Formula & Space group & System & Method & Remark & Result \\
\hline
WAl$_5$ & P6$_3$22 & carbon interstitial defect paired with an aluminum monovacancy, vacancy on the 2b Al site & PBEsol + defect scattering theory & not checked against measurements; only the initial slope, as a whole at.% may add far less & orientationally averaged specific residual resistivity (dilute limit) 35.5 μΩ cm per at.% \\
bromine-passivated Si(100)-2×1 surface with a single Br on every dimer atom & - & C atom (in CH3; bonded to 3 H, and to Si of the surface) of reacted InMe3 (split into C2H6BrIn (with Br from the slab, with no bond to the surface) and CH3 (on Si)), coverage 0.85 per nm² & HSE06 ΔSCF on r2SCAN+rVV10 geometries & not checked against measurements; other products may be lower & C 1s core-level shift relative to C bonded to 3 H and In in gas-phase InMe3 -0.81 eV \\
silanol-terminated SiO$_2$ (α-cristobalite, (101) face) with 4.9 single ≡Si–OH sites per nm² & - & Ni atom (in CHNiO2; bonded to 2 O and C, and to 2 O of the surface) of the adsorbed product of the step O-Ni(C5H5)* + HCOOH → O-Ni(O2CH)* + CpH (earlier: NiCp2 binds at O-H and loses Cp as CpH), coverage 0.61 per nm² & r2SCAN ΔSCF on r2SCAN+rVV10 geometries & not checked against measurements; the product may have lower forms; about the mean of a spin-split line; functionals disagree widely; less sure for a transition metal in a compound & initial-state contribution to the nickel 2p3/2 chemical shift from nickel with 4 bonded carbon neighbours in Ni(CO)$_4$ vapour -0.23 eV \\
A-La$_2$O$_3$ & - & yttrium incorporated on the lanthanum sublattice paired with yttrium incorporated on the lanthanum sublattice, in its lowest form at each charge & DFT (r2SCAN) & the supercell may bias an open shell's anisotropy; not checked against measurements & formation energy shift per percent of tensile biaxial (001) strain, q = +1, at E$_F$ = E$_V$ 131 meV/%; strain derivative of the defect formation energy for uniaxial stress along [100] (tensile strain positive), charge state +1, E$_F$ at the VBM, minimum over defect orientations 16 meV/%; maximum strain derivative of the defect formation energy over orientations, uniaxial tension along [100], charge state +1, Fermi level at the VBM 30 meV/% \\
free-standing (101) slab of polar orthorhombic (Pca21) Hf$_{0.5}$Zr$_{0.5}$O$_2$ with 8 cation layers & - & polar axis c, Hf and Zr in alternate planes, with 1 H2O taken up on each face and 1 × (H⁺ taken off on the positive face and H⁺ added on the negative face) per 37 Å² cell & LDA on r2SCAN+rVV10 geometries & not checked against measurements; the bare film is only metastable & reaction energy per cell of the bare film taking up H$_2$O (negative when exothermic) -5.271 eV \\
glassy In$_2$O$_3$ & - & O atom (neighbours In at 2.07 Å (which has 5 O), In at 2.12 Å (6 O), In at 2.20 Å (5 O); 2.66 Å from the defect) at interstitial H (charge -1; as H on metal; nearest metals In at 1.8 Å, In at 2.0 Å, In at 2.9 Å, In at 3.1 Å and In at 3.1 Å) & r2SCAN ΔSCF & not checked against measurements; a learned potential made the glass; usually not the lowest form at this charge; includes a lasting rearrangement of the glass; without the cell's charged background, about 0.2 eV higher per unit of positive charge & O 1s core-level binding energy shift relative to the O average in the defect-free film -0.34 eV \\
excess argon atom in a-WSi$_2$ & - & in one cell, at the highest saddle of the easiest endless path, with nearby atoms W 2.59, Si 2.61, Si 2.62, Si 2.65, Si 2.70, W 3.21, W 3.32 Å away, without zero-point energy & RPBE on rescaled r2SCAN geometries & not checked against measurements; for H in metallic glasses such barriers are mostly above the measured ones; a learned potential made the glass & solution energy plus diffusion barrier per atom, from Ar gas 8.57 eV \\
reaction Rh(EtCp)(cod)* → Rh(cyclo[CCH2CH2CHCHCH2CH2CH])(EtCp)* + H* on Rh(211) precovered with 7.9 O per nm² & - & 1.78 nm² cell, cod: 1,5-cyclooctadiene & optB88-vdW//rev-vdW-DF2 & the same calculation in rev-vdW-DF2 missed its lab check on clean surfaces' barriers; the layer rearranges into a higher form than its reference, and a lower one may exist & reaction barrier measured from the adsorbed reactant 1.06 eV; transition-state energy relative to the gas-phase reactant -0.77 eV \\
cubic BN (F-43m) with Ge on 3.12% of the N sites (2.7×10²¹ cm⁻³) & - & periodic array of neutral dopants, at the undoped r2SCAN lattice, site symmetry 3m, no spin-orbit coupling & TASK on r2SCAN geometries & not checked against measurements; another form is close in energy, and other methods may prefer it & theoretical mean energy of the lowest majority-spin impurity band in the gap above the valence band edge 1.75 eV; theoretical bottom of the lowest majority-spin dopant-induced band in the gap, with respect to the VBM 1.53 eV; theoretical top of the lowest impurity band in the majority-spin channel in the band gap, measured from the valence band maximum 2.20 eV; electron occupancy of the lowest spin-up (majority) impurity band in the gap 100 %; Ge-projected weight of the lowest spin-majority gap impurity band 34 %; share on Ge's neighbours of the lowest majority-spin impurity band in the gap 27 % \\
AlN(0001) with 0.75 ML F (relative to top-layer Al) and 1.0 HF nm⁻² adsorbed & - & 1.00 nm² cell & r2SCAN+rVV10 & a rebuilt layer, which a real surface needn't reach; the polar slab has an unscreened field & avg. Bader partial charge prior to modification, surface Al binding 1 added F 2.52 e; mean Bader charge of surface Al bonded to 1 added F, after modification 2.53 e; bond distance before modification, averaged over the intact back bonds to the F and N neighbors of surface Al that goes on to bind 1 added F 1.970 Å; avg. length of intact Al–F/Al–N back bonds, after modification, surface Al with 1 added F 2.051 Å \\
SiO$_2$/4H-SiC(11$\bar{2}$0) structure after nitridation & - & Si atom (bonded to 4 O at 1.60 to 1.64 Å; 6.0 Å from the defect's centre; 3.5 Å into the amorphous SiO2 from the interface) at interstitial H (charge +1; 0.1 Å into the amorphous SiO2 from the interface) in a stack & r2SCAN ΔSCF on HSE06 geometries & atoms' shifts narrowly missed their lab check; one small model of the interface; the frozen core made Si's shifts 12% too large in test molecules & ΔE$_B$(Si 2p) relative to the same atom in the defect-free system 0.37 eV \\
ZnGaInO$_4$ & P2/m & tin incorporated on the indium sublattice paired with tungsten incorporated on the indium sublattice, with its cations ordered, on the In site with 6 O neighbours at a mean 2.19 Å and the In site with 6 O neighbours at a mean 2.19 Å, net spin 1 μB at charge +3 and 2 μB at charge +2, in a metastable form at charge +3 & hybrid DFT (HSE06) & the pair isn't bound at some charges; such values missed their lab check & PL band width W(0 K) for hole capture by the +2 state 0.47 eV \\
dimerized (100) face of Si$_{0.5}$Ge$_{0.5}$, each dimer carrying OH on its silicon atom and H on its germanium atom, with the OH groups zigzagging from side to side along the row & - & C atom (bonded to 3 H and N; one of 8 alike) of intact adsorbed Hf(NMe2)4, coverage 0.82 per nm² & r2SCAN ΔSCF on r2SCAN+rVV10 geometries & not checked against measurements; one random arrangement of the alloy; at best metastable, as a reacted form is lower & carbon 1s core-electron binding-energy shift relative to C bonded to 3 H and N in gaseous Hf(NMe2)4, averaged over 8 such atoms -0.50 eV; ΔBE_initial(C 1s) vs. C bonded to 3 H and N in gas-phase Hf(NMe2)4, 8-atom mean 0.48 eV; C 1s core-level shift, final-state (screening) term, referenced to the average over 8 C bound to 3 H and N in gaseous TDMAH -0.98 eV \\
Ti$_2$CN & I4$_1$/amd & interstitial magnesium diffusion, an ordered alloy & PBEsol on r2SCAN geometries & not checked against measurements & activation energy for migration in the [100] direction 1.07 eV; 3D migration barrier 1.33 eV; formation energy of the highest transition state for Mg migration, referenced to bulk Mg 10.03 eV \\
polar orthorhombic (Pca21) Hf0.5Zr0.5O2 with Mg on 6.25% of the cation sites and compensating vacancies on 3.12% of the O sites & - & clamped to the polar phase's (111) plane at 0% biaxial strain, in its own lowest orientation, one quasi-random Hf15Zr15Mg2O62 cell & DFT (PBEsol) & not checked against measurements & pseudocubic lattice parameter, shortest axis 5.046 Å; intermediate axis length of the pseudocubic unit cell 5.058 Å; longest edge of the pseudocubic cell 5.224 Å \\
P-4m2 GaAlAs$_2$ with 3.4×10²⁰ Mg atoms/cm³ occupying 3.12% of the Al positions & - & ordered alloy, periodic array of neutral dopants, at the undoped r2SCAN lattice, no spin-orbit coupling & TASK on r2SCAN geometries & not checked against measurements & number of free holes per dopant atom 1 \\